Relaxed structures from a DFT study of an adlayer of Al(CH3) on Al-terminated D023-ZrAl3(110)

They can include metastable forms and reference structures, such as a clean host or a free molecule. Learned potentials proposed many of the starting structures, and made any amorphous part.

A slab (Al72C6H18Zr18), relaxed in rev-vdW-DF2 with the first 48 atoms held:
114
Lattice="12.1265 0 0 -0.2084 12.1247 0 0 0 27.5" pbc="T T F"
Al 6.063 0 6
Al 0.993 1.01 6
Al 8.05 2.021 6
Al 2.979 3.031 6
Al 10.036 4.042 6
Al 4.966 5.052 6
Al -0.104 6.062 6
Al 6.952 7.073 6
Al 1.882 8.083 6
Al 8.938 9.094 6
Al 3.869 10.104 6
Al 10.925 11.114 6
Al 3.529 0.505 7.417
Zr 10.662 1.439 7.417
Zr 5.437 2.602 7.417
Al 0.444 3.537 7.417
Al 7.502 4.546 7.417
Zr 2.508 5.481 7.417
Zr 9.41 6.644 7.417
Al 4.416 7.579 7.417
Al 11.474 8.588 7.417
Zr 6.481 9.523 7.417
Zr 1.256 10.685 7.417
Al 8.389 11.62 7.417
Al 6.063 0 8.834
Al 0.993 1.01 8.834
Al 8.05 2.021 8.834
Al 2.979 3.031 8.834
Al 10.036 4.042 8.834
Al 4.966 5.052 8.834
Al -0.104 6.062 8.834
Al 6.952 7.073 8.834
Al 1.882 8.083 8.834
Al 8.938 9.094 8.834
Al 3.869 10.104 8.834
Al 10.925 11.114 8.834
Zr 3.451 0.581 10.25
Al 10.584 1.516 10.25
Al 5.515 2.525 10.25
Zr 0.522 3.46 10.25
Zr 7.423 4.623 10.25
Al 2.43 5.558 10.25
Al 9.488 6.567 10.25
Zr 4.495 7.502 10.25
Zr 11.396 8.665 10.25
Al 6.403 9.599 10.25
Al 1.334 10.608 10.25
Zr 8.467 11.543 10.25
Al 6.067 0.017 11.631
Al 8.043 2.016 11.591
Al 10.037 4.045 11.598
Al -0.1 6.07 11.573
Al 1.006 1.004 11.712
Al 2.967 3.009 11.71
Al 4.979 5.087 11.719
Al 6.939 7.075 11.738
Al 1.89 8.074 11.663
Al 8.951 9.112 11.718
Al 3.87 10.096 11.655
Al 10.93 11.096 11.736
Zr 5.462 2.646 13.003
Zr 2.504 5.439 13.033
Zr 6.471 9.568 13.04
Al 3.561 0.54 13.086
Zr 10.651 1.45 13.068
Zr 9.423 6.661 13.073
Zr 1.294 10.676 13.109
Al 4.458 7.529 13.202
Al 7.465 4.638 13.315
Al 0.501 3.454 13.359
Al 11.461 8.629 13.43
Al 8.433 11.594 13.409
Al 8.054 2.062 14.248
Al 12.009 6.011 14.216
Al 10.035 4.053 14.265
Al 1.878 8 14.41
Al 3.905 10.073 14.434
Al 5.809 12.119 14.361
Al 0.961 1.023 14.537
Al 8.956 9.113 14.54
Al 2.99 2.924 14.59
Al 4.965 5.007 14.644
Al 10.906 11.103 14.555
Al 7.028 7.108 14.678
Al 5.364 2.209 15.837
Al 3.326 0.308 15.914
Al 2.804 5.93 15.95
Al 5.983 9.257 15.961
Al 3.388 8.536 16.637
Al 5.386 6.635 16.744
H 1.054 4.381 17.107
H 7.444 11.053 17.182
C 1.805 5.104 17.465
C 6.774 10.24 17.507
H 6.886 3.275 17.645
C 2.525 0.065 17.715
C 6.065 2.542 17.658
H 1.491 11.465 17.736
H 2.134 1.05 18.021
H 6.444 1.604 18.095
H 2.498 4.567 18.134
H 1.288 5.868 18.066
H 7.359 9.548 18.134
H 5.987 10.678 18.142
H 5.276 2.929 18.319
H 1.631 9.234 18.442
C 2.672 8.882 18.453
H 3.073 11.881 18.453
H 6.926 5.658 18.591
C 5.951 6.169 18.587
H 2.7 7.93 19.007
H 3.276 9.613 19.01
H 5.221 5.511 19.082
H 6.048 7.084 19.193

A slab (Al72C6H18Zr18), relaxed in rev-vdW-DF2 with the first 48 atoms held:
114
Lattice="12.1265 0 0 -0.2084 12.1247 0 0 0 27.5" pbc="T T F"
Al 6.063 0 6
Al 0.993 1.01 6
Al 8.05 2.021 6
Al 2.979 3.031 6
Al 10.036 4.042 6
Al 4.966 5.052 6
Al -0.104 6.062 6
Al 6.952 7.073 6
Al 1.882 8.083 6
Al 8.938 9.094 6
Al 3.869 10.104 6
Al 10.925 11.114 6
Al 3.529 0.505 7.417
Zr 10.662 1.439 7.417
Zr 5.437 2.602 7.417
Al 0.444 3.537 7.417
Al 7.502 4.546 7.417
Zr 2.508 5.481 7.417
Zr 9.41 6.644 7.417
Al 4.416 7.579 7.417
Al 11.474 8.588 7.417
Zr 6.481 9.523 7.417
Zr 1.256 10.685 7.417
Al 8.389 11.62 7.417
Al 6.063 0 8.834
Al 0.993 1.01 8.834
Al 8.05 2.021 8.834
Al 2.979 3.031 8.834
Al 10.036 4.042 8.834
Al 4.966 5.052 8.834
Al -0.104 6.062 8.834
Al 6.952 7.073 8.834
Al 1.882 8.083 8.834
Al 8.938 9.094 8.834
Al 3.869 10.104 8.834
Al 10.925 11.114 8.834
Zr 3.451 0.581 10.25
Al 10.584 1.516 10.25
Al 5.515 2.525 10.25
Zr 0.522 3.46 10.25
Zr 7.423 4.623 10.25
Al 2.43 5.558 10.25
Al 9.488 6.567 10.25
Zr 4.495 7.502 10.25
Zr 11.396 8.665 10.25
Al 6.403 9.599 10.25
Al 1.334 10.608 10.25
Zr 8.467 11.543 10.25
Al 6.086 0.001 11.571
Al 8.033 2.021 11.601
Al 10.036 4.046 11.595
Al -0.105 6.07 11.579
Al 3.87 10.072 11.642
Al 1.011 1.017 11.736
Al 2.964 3.016 11.698
Al 4.983 5.064 11.727
Al 6.935 7.068 11.737
Al 1.882 8.078 11.654
Al 8.959 9.104 11.717
Al 10.941 11.094 11.734
Al 3.59 0.465 12.991
Zr 2.493 5.446 13.034
Zr 6.489 9.56 13.021
Zr 10.651 1.449 13.058
Zr 5.421 2.609 13.147
Zr 9.416 6.649 13.082
Zr 1.292 10.685 13.13
Al 4.46 7.548 13.181
Al 0.469 3.475 13.306
Al 7.467 4.625 13.291
Al 11.459 8.625 13.409
Al 8.481 11.548 13.377
Al 11.998 6.022 14.227
Al 5.936 12.1 14.224
Al 8.128 1.99 14.255
Al 10.044 4.047 14.269
Al 1.863 8.022 14.394
Al 3.928 10.063 14.388
Al 8.97 9.093 14.545
Al 0.887 1.049 14.616
Al 2.888 3.054 14.56
Al 4.904 5.144 14.628
Al 10.901 11.095 14.569
Al 7.002 7.116 14.676
Al 3.301 0.503 15.559
Al 5.997 2.982 15.812
Al 2.72 5.987 15.975
Al 5.971 9.261 15.952
Al 3.347 8.591 16.601
Al 5.337 6.675 16.772
H 0.96 4.448 17.143
H 7.208 11.199 17.204
C 3.841 0.445 17.463
C 1.775 5.102 17.491
C 6.822 10.207 17.49
H 4.618 12.113 17.628
C 6.568 2.82 17.687
H 3.844 1.463 17.881
H 6.827 1.776 17.922
H 7.461 3.441 17.861
H 7.676 9.616 17.861
H 2.883 11.98 18.011
H 2.479 4.482 18.072
H 1.663 9.874 18.105
H 1.346 5.847 18.181
C 2.52 9.21 18.295
H 6.122 10.336 18.331
H 5.786 3.152 18.386
C 5.875 6.251 18.635
H 6.883 5.813 18.679
H 2.149 8.342 18.862
H 3.238 9.748 18.932
H 5.176 5.55 19.116
H 5.887 7.177 19.232

A slab (Al72C6H18Zr18), relaxed in rev-vdW-DF2 with the first 48 atoms held:
114
Lattice="12.1265 0 0 -0.2084 12.1247 0 0 0 27.5" pbc="T T F"
Al 6.063 0 6
Al 0.993 1.01 6
Al 8.05 2.021 6
Al 2.979 3.031 6
Al 10.036 4.042 6
Al 4.966 5.052 6
Al -0.104 6.062 6
Al 6.952 7.073 6
Al 1.882 8.083 6
Al 8.938 9.094 6
Al 3.869 10.104 6
Al 10.925 11.114 6
Al 3.529 0.505 7.417
Zr 10.662 1.439 7.417
Zr 5.437 2.602 7.417
Al 0.444 3.537 7.417
Al 7.502 4.546 7.417
Zr 2.508 5.481 7.417
Zr 9.41 6.644 7.417
Al 4.416 7.579 7.417
Al 11.474 8.588 7.417
Zr 6.481 9.523 7.417
Zr 1.256 10.685 7.417
Al 8.389 11.62 7.417
Al 6.063 0 8.834
Al 0.993 1.01 8.834
Al 8.05 2.021 8.834
Al 2.979 3.031 8.834
Al 10.036 4.042 8.834
Al 4.966 5.052 8.834
Al -0.104 6.062 8.834
Al 6.952 7.073 8.834
Al 1.882 8.083 8.834
Al 8.938 9.094 8.834
Al 3.869 10.104 8.834
Al 10.925 11.114 8.834
Zr 3.451 0.581 10.25
Al 10.584 1.516 10.25
Al 5.515 2.525 10.25
Zr 0.522 3.46 10.25
Zr 7.423 4.623 10.25
Al 2.43 5.558 10.25
Al 9.488 6.567 10.25
Zr 4.495 7.502 10.25
Zr 11.396 8.665 10.25
Al 6.403 9.599 10.25
Al 1.334 10.608 10.25
Zr 8.467 11.543 10.25
Al 8.05 2.019 11.61
Al 12.015 6.056 11.605
Al 1.885 8.089 11.611
Al 0.999 1.041 11.745
Al 2.985 3.011 11.733
Al 10.036 4.046 11.666
Al 4.971 5.039 11.724
Al 6.928 7.053 11.721
Al 8.945 9.11 11.702
Al 3.867 10.104 11.668
Al 10.914 11.126 11.688
Al 5.855 12.114 11.663
Zr 9.418 6.672 13.011
Zr 1.242 10.661 12.991
Al 3.503 0.486 13.085
Zr 10.646 1.421 13.148
Al 7.494 4.589 13.08
Zr 2.494 5.473 13.113
Zr 6.469 9.499 13.054
Al 8.414 11.555 13.073
Zr 5.474 2.559 13.158
Al 11.417 8.649 13.269
Al 0.478 3.473 13.446
Al 4.439 7.531 13.368
Al 8.088 2.021 14.296
Al 12.005 6.107 14.267
Al 1.849 8.099 14.278
Al 9.952 4.034 14.449
Al 3.951 10.173 14.437
Al 10.99 11.084 14.535
Al 6.053 12.117 14.469
Al 1.106 0.964 14.642
Al 2.96 3.029 14.589
Al 4.947 5.078 14.575
Al 6.967 6.995 14.614
Al 8.961 9.174 14.6
Al 1.717 10.69 15.833
Al 3.779 0.632 15.896
Al 7.374 4.389 15.905
Al 9.363 6.314 15.855
Al 6.654 9.909 15.893
Al 8.686 11.848 15.915
H 10.065 1.465 17.446
C 9.514 0.528 17.624
H 6.821 2.504 17.615
C 9.999 6.865 17.65
H 10.604 7.783 17.59
H 5.253 8.598 17.63
H 0.472 9.234 17.586
C 1.117 10.126 17.637
C 6.941 3.596 17.669
C 6.042 9.364 17.697
C 4.311 1.084 17.756
H 4.296 2.167 17.945
H 5.315 0.703 18.001
H 6.015 4.025 18.084
H 10.614 6.076 18.109
H 0.544 10.933 18.121
H 9.978 11.949 18.142
H 8.664 0.742 18.292
H 9.148 7.062 18.321
H 6.88 8.942 18.274
H 1.978 9.888 18.281
H 5.641 10.221 18.26
H 3.588 0.605 18.437
H 7.767 3.819 18.365

A slab (Al72C6H18Zr18), relaxed in rev-vdW-DF2 with the first 48 atoms held:
114
Lattice="12.1265 0 0 -0.2084 12.1247 0 0 0 27.5" pbc="T T F"
Al 6.063 0 6
Al 0.993 1.01 6
Al 8.05 2.021 6
Al 2.979 3.031 6
Al 10.036 4.042 6
Al 4.966 5.052 6
Al -0.104 6.062 6
Al 6.952 7.073 6
Al 1.882 8.083 6
Al 8.938 9.094 6
Al 3.869 10.104 6
Al 10.925 11.114 6
Al 3.529 0.505 7.417
Zr 10.662 1.439 7.417
Zr 5.437 2.602 7.417
Al 0.444 3.537 7.417
Al 7.502 4.546 7.417
Zr 2.508 5.481 7.417
Zr 9.41 6.644 7.417
Al 4.416 7.579 7.417
Al 11.474 8.588 7.417
Zr 6.481 9.523 7.417
Zr 1.256 10.685 7.417
Al 8.389 11.62 7.417
Al 6.063 0 8.834
Al 0.993 1.01 8.834
Al 8.05 2.021 8.834
Al 2.979 3.031 8.834
Al 10.036 4.042 8.834
Al 4.966 5.052 8.834
Al -0.104 6.062 8.834
Al 6.952 7.073 8.834
Al 1.882 8.083 8.834
Al 8.938 9.094 8.834
Al 3.869 10.104 8.834
Al 10.925 11.114 8.834
Zr 3.451 0.581 10.25
Al 10.584 1.516 10.25
Al 5.515 2.525 10.25
Zr 0.522 3.46 10.25
Zr 7.423 4.623 10.25
Al 2.43 5.558 10.25
Al 9.488 6.567 10.25
Zr 4.495 7.502 10.25
Zr 11.396 8.665 10.25
Al 6.403 9.599 10.25
Al 1.334 10.608 10.25
Zr 8.467 11.543 10.25
Al 6.058 0.003 11.578
Al 8.044 2.04 11.646
Al 10.025 4.045 11.585
Al 12.021 6.063 11.571
Al 1.885 8.07 11.64
Al 3.884 10.086 11.583
Al 0.98 1.021 11.727
Al 2.954 3.006 11.708
Al 4.947 5.042 11.673
Al 6.94 7.075 11.739
Al 8.942 9.095 11.734
Al 10.907 11.092 11.749
Zr 5.436 2.585 13.05
Zr 2.476 5.476 13.041
Al 8.319 11.609 13.018
Zr 10.604 1.424 13.138
Zr 9.407 6.631 13.126
Zr 1.281 10.667 13.055
Al 7.41 4.621 13.159
Al 4.439 7.518 13.159
Zr 6.446 9.529 13.152
Al 3.437 0.596 13.328
Al 0.517 3.435 13.361
Al 11.431 8.63 13.36
Al 6.019 0.056 14.239
Al 10.152 4.043 14.22
Al -0.08 6.067 14.215
Al 3.825 10.231 14.227
Al 8.054 2.177 14.385
Al 1.935 8.129 14.371
Al 2.947 3.002 14.543
Al 4.868 4.974 14.48
Al 1.033 0.997 14.574
Al 9.007 9.178 14.579
Al 11.092 11.064 14.635
Al 7.058 7.174 14.758
Al 8.81 11.883 15.557
Al 3.044 6.211 15.944
Al 4.873 8.375 15.938
Al 6.106 3.175 15.967
Al 8.283 5.017 15.963
Al 5.791 5.912 16.761
H 5.101 1.275 17.425
H 1.092 5.321 17.396
H 10.069 6.211 17.41
H 4.381 10.477 17.434
C 8.269 12.086 17.45
H 10.29 4.446 17.54
C 9.537 5.25 17.499
C 5.062 9.613 17.493
H 6.094 9.995 17.542
H 7.39 0.045 17.578
C 5.448 2.301 17.629
C 2.142 5.585 17.603
H 8.942 0.876 17.851
H 2.636 4.692 18.018
H 8.627 11.227 18.037
H 4.6 2.861 18.055
H 6.235 2.249 18.397
H 2.15 6.366 18.379
H 4.844 9.072 18.428
H 8.982 5.242 18.451
C 5.837 5.954 18.745
H 6.309 5.046 19.148
H 6.412 6.826 19.092
H 4.819 6.027 19.156

A slab (Al74C8H24Zr18), relaxed in rev-vdW-DF2 with the first 48 atoms held:
124
Lattice="12.1265 0 0 -0.2084 12.1247 0 0 0 27.5" pbc="T T F"
Al 6.063 0 6
Al 0.993 1.01 6
Al 8.05 2.021 6
Al 2.979 3.031 6
Al 10.036 4.042 6
Al 4.966 5.052 6
Al -0.104 6.062 6
Al 6.952 7.073 6
Al 1.882 8.083 6
Al 8.938 9.094 6
Al 3.869 10.104 6
Al 10.925 11.114 6
Al 3.529 0.505 7.417
Zr 10.662 1.439 7.417
Zr 5.437 2.602 7.417
Al 0.444 3.537 7.417
Al 7.502 4.546 7.417
Zr 2.508 5.481 7.417
Zr 9.41 6.644 7.417
Al 4.416 7.579 7.417
Al 11.474 8.588 7.417
Zr 6.481 9.523 7.417
Zr 1.256 10.685 7.417
Al 8.389 11.62 7.417
Al 6.063 0 8.834
Al 0.993 1.01 8.834
Al 8.05 2.021 8.834
Al 2.979 3.031 8.834
Al 10.036 4.042 8.834
Al 4.966 5.052 8.834
Al -0.104 6.062 8.834
Al 6.952 7.073 8.834
Al 1.882 8.083 8.834
Al 8.938 9.094 8.834
Al 3.869 10.104 8.834
Al 10.925 11.114 8.834
Zr 3.451 0.581 10.25
Al 10.584 1.516 10.25
Al 5.515 2.525 10.25
Zr 0.522 3.46 10.25
Zr 7.423 4.623 10.25
Al 2.43 5.558 10.25
Al 9.488 6.567 10.25
Zr 4.495 7.502 10.25
Zr 11.396 8.665 10.25
Al 6.403 9.599 10.25
Al 1.334 10.608 10.25
Zr 8.467 11.543 10.25
Al 10.036 4.047 11.647
Al 12.014 6.06 11.606
Al 1.884 8.091 11.606
Al 3.862 10.104 11.648
Al 1.011 1.037 11.724
Al 8.054 2.012 11.671
Al 2.991 3.018 11.729
Al 4.979 5.04 11.728
Al 6.926 7.054 11.724
Al 8.939 9.115 11.713
Al 10.904 11.114 11.713
Al 5.864 12.12 11.671
Zr 9.421 6.669 13.001
Zr 1.231 10.673 13.001
Al 3.507 0.488 13.074
Zr 10.684 1.454 13.068
Al 7.517 4.568 13.076
Zr 2.503 5.485 13.109
Zr 6.466 9.5 13.067
Zr 5.471 2.568 13.153
Al 11.426 8.635 13.23
Al 8.444 11.566 13.195
Al 0.488 3.509 13.393
Al 4.445 7.535 13.393
Al 12.007 6.097 14.274
Al 1.846 8.097 14.275
Al 9.987 4.021 14.391
Al 3.888 10.152 14.392
Al 8.131 1.964 14.468
Al 5.913 12.043 14.467
Al 1.089 1.005 14.605
Al 2.951 3.04 14.574
Al 4.956 5.08 14.572
Al 6.96 6.976 14.606
Al 8.95 9.034 14.645
Al 10.984 11.104 14.645
Al 9.415 6.304 15.831
Al 1.591 10.681 15.83
Al 3.729 0.628 15.88
Al 7.379 4.345 15.883
Al 10.24 1.125 15.973
Al 6.788 9.947 15.973
Al 7.647 0.428 16.69
Al 9.402 10.624 16.757
H 11.692 2.905 17.206
H 5.037 8.458 17.203
C 11.007 2.106 17.532
C 5.819 9.162 17.531
C 10.028 6.554 17.697
H 10.933 7.181 17.735
H 0.733 9.171 17.749
C 1.357 10.076 17.701
C 3.873 1.162 17.786
C 6.821 4.183 17.78
H 4.393 2.121 17.925
H 5.873 3.638 17.905
H 10.265 5.579 18.15
H 2.336 9.844 18.148
H 5.343 9.943 18.146
H 2.843 1.274 18.163
H 11.575 1.411 18.173
H 10.217 2.561 18.152
H 6.677 5.209 18.157
H 6.524 8.612 18.176
H 9.252 7.038 18.309
H 0.875 10.854 18.313
H 4.383 0.396 18.389
H 7.591 3.692 18.395
C 7.274 0.793 18.604
C 9.864 10.174 18.633
H 10.619 9.38 18.708
H 6.507 1.551 18.798
H 8.209 1.117 19.09
H 6.751 11.978 19.087
H 8.964 9.84 19.173
H 10.254 11.064 19.151

A slab (Al74C8H24Zr18), relaxed in rev-vdW-DF2 with the first 48 atoms held:
124
Lattice="12.1265 0 0 -0.2084 12.1247 0 0 0 27.5" pbc="T T F"
Al 6.063 0 6
Al 0.993 1.01 6
Al 8.05 2.021 6
Al 2.979 3.031 6
Al 10.036 4.042 6
Al 4.966 5.052 6
Al -0.104 6.062 6
Al 6.952 7.073 6
Al 1.882 8.083 6
Al 8.938 9.094 6
Al 3.869 10.104 6
Al 10.925 11.114 6
Al 3.529 0.505 7.417
Zr 10.662 1.439 7.417
Zr 5.437 2.602 7.417
Al 0.444 3.537 7.417
Al 7.502 4.546 7.417
Zr 2.508 5.481 7.417
Zr 9.41 6.644 7.417
Al 4.416 7.579 7.417
Al 11.474 8.588 7.417
Zr 6.481 9.523 7.417
Zr 1.256 10.685 7.417
Al 8.389 11.62 7.417
Al 6.063 0 8.834
Al 0.993 1.01 8.834
Al 8.05 2.021 8.834
Al 2.979 3.031 8.834
Al 10.036 4.042 8.834
Al 4.966 5.052 8.834
Al -0.104 6.062 8.834
Al 6.952 7.073 8.834
Al 1.882 8.083 8.834
Al 8.938 9.094 8.834
Al 3.869 10.104 8.834
Al 10.925 11.114 8.834
Zr 3.451 0.581 10.25
Al 10.584 1.516 10.25
Al 5.515 2.525 10.25
Zr 0.522 3.46 10.25
Zr 7.423 4.623 10.25
Al 2.43 5.558 10.25
Al 9.488 6.567 10.25
Zr 4.495 7.502 10.25
Zr 11.396 8.665 10.25
Al 6.403 9.599 10.25
Al 1.334 10.608 10.25
Zr 8.467 11.543 10.25
Al 6.072 0 11.576
Al 8.049 2.022 11.627
Al 10.034 4.042 11.627
Al -0.104 6.054 11.576
Al 1.006 1.022 11.725
Al 2.964 3.012 11.715
Al 4.975 5.072 11.728
Al 6.932 7.063 11.728
Al 1.888 8.08 11.668
Al 8.957 9.109 11.715
Al 3.871 10.098 11.668
Al 10.913 11.101 11.725
Zr 10.658 1.443 13.077
Zr 5.433 2.595 13.075
Zr 2.485 5.469 13.055
Zr 9.417 6.648 13.075
Zr 6.492 9.545 13.055
Zr 1.265 10.676 13.095
Al 3.514 0.52 13.242
Al 0.458 3.523 13.237
Al 7.492 4.555 13.183
Al 4.411 7.584 13.213
Al 11.458 8.602 13.242
Al 8.403 11.605 13.237
Al -0.082 6.046 14.227
Al 5.872 12.102 14.227
Al 8.025 2.025 14.33
Al 10.032 4.064 14.329
Al 1.89 8.038 14.495
Al 3.913 10.096 14.495
Al 1.041 1.051 14.564
Al 2.895 3.012 14.563
Al 4.97 5.049 14.605
Al 6.954 7.068 14.605
Al 8.957 9.176 14.564
Al 10.884 11.065 14.564
Al 10.482 1.613 15.807
Al 5.521 2.494 15.814
Al 9.509 6.548 15.815
Al 1.445 10.496 15.835
Al 2.815 5.911 15.98
Al 6.054 9.207 15.981
Al 5.454 6.557 16.754
Al 3.501 8.477 16.763
H 0.93 4.585 17.196
H 7.335 11.123 17.199
C 1.841 5.11 17.527
C 6.834 10.197 17.529
C 0.978 10.952 17.703
H 0.183 11.714 17.691
C 10.393 1.698 17.775
C 5.54 2.151 17.753
C 9.84 6.517 17.755
H 5.335 1.087 17.951
H 2.481 4.375 18.044
H 10.918 6.615 17.961
H 7.586 9.575 18.043
H 9.664 2.455 18.102
H 10.089 0.728 18.197
H 11.373 1.963 18.203
H 6.521 2.39 18.191
H 9.5 5.569 18.199
H 4.779 2.752 18.273
H 1.554 5.877 18.265
H 9.313 7.338 18.265
H 0.606 10.08 18.26
H 6.062 10.463 18.268
H 1.837 11.364 18.253
H 6.834 5.141 18.439
C 6.078 5.936 18.535
C 3.226 8.75 18.722
H 2.203 8.499 19.041
H 3.433 9.784 19.036
H 5.241 5.535 19.127
H 6.53 6.763 19.105
H 3.919 8.089 19.267

A slab (Al74C8H24Zr18), relaxed in rev-vdW-DF2 with the first 48 atoms held:
124
Lattice="12.1265 0 0 -0.2084 12.1247 0 0 0 27.5" pbc="T T F"
Al 6.063 0 6
Al 0.993 1.01 6
Al 8.05 2.021 6
Al 2.979 3.031 6
Al 10.036 4.042 6
Al 4.966 5.052 6
Al -0.104 6.062 6
Al 6.952 7.073 6
Al 1.882 8.083 6
Al 8.938 9.094 6
Al 3.869 10.104 6
Al 10.925 11.114 6
Al 3.529 0.505 7.417
Zr 10.662 1.439 7.417
Zr 5.437 2.602 7.417
Al 0.444 3.537 7.417
Al 7.502 4.546 7.417
Zr 2.508 5.481 7.417
Zr 9.41 6.644 7.417
Al 4.416 7.579 7.417
Al 11.474 8.588 7.417
Zr 6.481 9.523 7.417
Zr 1.256 10.685 7.417
Al 8.389 11.62 7.417
Al 6.063 0 8.834
Al 0.993 1.01 8.834
Al 8.05 2.021 8.834
Al 2.979 3.031 8.834
Al 10.036 4.042 8.834
Al 4.966 5.052 8.834
Al -0.104 6.062 8.834
Al 6.952 7.073 8.834
Al 1.882 8.083 8.834
Al 8.938 9.094 8.834
Al 3.869 10.104 8.834
Al 10.925 11.114 8.834
Zr 3.451 0.581 10.25
Al 10.584 1.516 10.25
Al 5.515 2.525 10.25
Zr 0.522 3.46 10.25
Zr 7.423 4.623 10.25
Al 2.43 5.558 10.25
Al 9.488 6.567 10.25
Zr 4.495 7.502 10.25
Zr 11.396 8.665 10.25
Al 6.403 9.599 10.25
Al 1.334 10.608 10.25
Zr 8.467 11.543 10.25
Al 6.069 0.002 11.575
Al 8.045 2.024 11.627
Al 10.025 4.045 11.619
Al 12.01 6.061 11.645
Al 2.956 3.012 11.726
Al 4.964 5.066 11.729
Al 6.922 7.063 11.712
Al 1.891 8.079 11.661
Al 8.959 9.107 11.701
Al 3.876 10.092 11.667
Al 10.935 11.1 11.717
Al 1.01 1.009 11.752
Zr 9.37 6.632 13.009
Zr 6.524 9.532 13.043
Zr 10.646 1.453 13.087
Zr 5.417 2.592 13.082
Zr 2.478 5.48 13.066
Al 11.442 8.551 13.065
Zr 1.252 10.646 13.133
Al 7.457 4.564 13.217
Al 4.47 7.557 13.187
Al 3.495 0.491 13.312
Al 0.444 3.536 13.284
Al 8.445 11.574 13.291
Al 5.895 12.098 14.217
Al 8.028 2.021 14.316
Al 9.99 4.133 14.306
Al -0.078 6.137 14.408
Al 1.948 8.041 14.446
Al 3.94 10.095 14.435
Al 1.051 1.002 14.61
Al 2.877 3.018 14.579
Al 4.94 5.051 14.646
Al 6.985 7.069 14.634
Al 9.046 9.085 14.585
Al 10.924 11.113 14.559
Al 10.624 1.8 15.792
Al 5.484 2.496 15.816
Al 9.772 6.649 15.851
Al 11.695 8.732 15.884
Al 2.77 5.964 15.997
Al 6.04 9.216 15.957
Al 3.457 8.568 16.661
Al 5.397 6.604 16.769
H 7.495 11.047 17.108
H 0.985 4.498 17.214
C 1.805 5.155 17.547
C 6.869 10.216 17.474
C 9.501 6.106 17.737
C 10.612 1.914 17.755
C 5.582 2.169 17.754
H 8.816 5.248 17.814
C 11.844 9.371 17.758
H 0.367 10.253 17.855
H 5.405 1.104 17.973
H 9.583 1.982 18.141
H 11.159 2.807 18.095
H 7.513 9.547 18.069
H 10.827 9.648 18.085
H 11.09 1.03 18.206
H 6.575 2.432 18.15
H 2.498 4.551 18.155
H 10.466 5.821 18.186
H 1.379 5.935 18.2
H 6.106 10.631 18.152
H 4.831 2.763 18.298
H 9.08 6.932 18.33
H 0.092 8.585 18.432
H 2.668 10.328 18.417
C 3.081 9.309 18.462
H 6.518 5.141 18.611
C 5.888 6.043 18.609
H 2.385 8.684 19.04
H 4.032 9.356 19.017
H 6.439 6.839 19.134
H 4.979 5.821 19.189

A slab (Al74C8H24Zr18), relaxed in rev-vdW-DF2 with the first 48 atoms held:
124
Lattice="12.1265 0 0 -0.2084 12.1247 0 0 0 27.5" pbc="T T F"
Al 6.063 0 6
Al 0.993 1.01 6
Al 8.05 2.021 6
Al 2.979 3.031 6
Al 10.036 4.042 6
Al 4.966 5.052 6
Al -0.104 6.062 6
Al 6.952 7.073 6
Al 1.882 8.083 6
Al 8.938 9.094 6
Al 3.869 10.104 6
Al 10.925 11.114 6
Al 3.529 0.505 7.417
Zr 10.662 1.439 7.417
Zr 5.437 2.602 7.417
Al 0.444 3.537 7.417
Al 7.502 4.546 7.417
Zr 2.508 5.481 7.417
Zr 9.41 6.644 7.417
Al 4.416 7.579 7.417
Al 11.474 8.588 7.417
Zr 6.481 9.523 7.417
Zr 1.256 10.685 7.417
Al 8.389 11.62 7.417
Al 6.063 0 8.834
Al 0.993 1.01 8.834
Al 8.05 2.021 8.834
Al 2.979 3.031 8.834
Al 10.036 4.042 8.834
Al 4.966 5.052 8.834
Al -0.104 6.062 8.834
Al 6.952 7.073 8.834
Al 1.882 8.083 8.834
Al 8.938 9.094 8.834
Al 3.869 10.104 8.834
Al 10.925 11.114 8.834
Zr 3.451 0.581 10.25
Al 10.584 1.516 10.25
Al 5.515 2.525 10.25
Zr 0.522 3.46 10.25
Zr 7.423 4.623 10.25
Al 2.43 5.558 10.25
Al 9.488 6.567 10.25
Zr 4.495 7.502 10.25
Zr 11.396 8.665 10.25
Al 6.403 9.599 10.25
Al 1.334 10.608 10.25
Zr 8.467 11.543 10.25
Al 6.065 0.013 11.646
Al 8.046 2.031 11.618
Al 10.033 4.046 11.627
Al 12.02 6.056 11.574
Al 1.008 1 11.718
Al 2.966 3.01 11.7
Al 4.975 5.082 11.712
Al 6.939 7.075 11.729
Al 1.893 8.075 11.667
Al 8.957 9.117 11.726
Al 3.873 10.095 11.66
Al 10.927 11.097 11.752
Zr 5.449 2.643 13.009
Zr 2.499 5.438 13.043
Al 3.564 0.537 13.064
Zr 10.649 1.455 13.088
Zr 9.419 6.664 13.083
Zr 6.482 9.553 13.067
Zr 1.295 10.689 13.133
Al 7.483 4.59 13.216
Al 4.439 7.525 13.186
Al 0.491 3.482 13.292
Al 11.486 8.621 13.312
Al 8.39 11.62 13.285
Al -0.078 6.023 14.217
Al 7.958 2.065 14.304
Al 10.036 4.062 14.316
Al 1.892 8.011 14.433
Al 3.911 10.039 14.445
Al 5.78 12.098 14.411
Al 0.996 1.01 14.562
Al 2.99 2.924 14.584
Al 4.969 5.02 14.634
Al 6.95 7.099 14.646
Al 8.951 9.194 14.58
Al 10.934 11.056 14.611
Al 10.295 1.469 15.792
Al 5.45 2.248 15.849
Al 9.501 6.582 15.818
Al 3.397 0.285 15.88
Al 2.806 5.927 15.956
Al 6.001 9.254 15.997
Al 3.408 8.522 16.659
Al 5.404 6.617 16.769
H 1.003 4.436 17.106
H 7.442 11.056 17.218
C 1.821 5.08 17.473
C 6.792 10.23 17.549
C 5.976 2.522 17.74
C 2.791 0.133 17.765
C 10.166 1.48 17.755
H 6.837 3.204 17.822
C 9.815 6.469 17.757
H 1.701 11.609 17.875
H 10.882 6.62 17.985
H 9.264 0.94 18.084
H 2.521 1.149 18.099
H 10.101 2.509 18.141
H 2.502 4.45 18.069
H 9.527 5.479 18.144
H 1.389 5.834 18.149
H 11.04 0.994 18.214
H 6.253 1.558 18.194
H 7.4 9.544 18.162
H 6.005 10.648 18.197
H 5.147 2.949 18.324
H 9.235 7.229 18.302
H 1.628 9.296 18.401
H 3.379 11.88 18.424
C 2.649 8.89 18.455
H 6.867 5.502 18.616
C 5.966 6.135 18.611
H 2.604 7.938 19.008
H 3.264 9.59 19.039
H 5.169 5.59 19.14
H 6.192 7.046 19.186
